Formula & Space group & System & Theory & Result \\
\hline
VSe$_2$ & - & 2D sheet, +3% uniaxial strain along a shortest lattice vector & GGA-PBE & vacuum work function 5.0 eV \\
Hf$_2$Zr$_2$VN$_5$ & R$\bar{3}$m & - & vdW-DF2 & average volume per atom 12 Å³/atom \\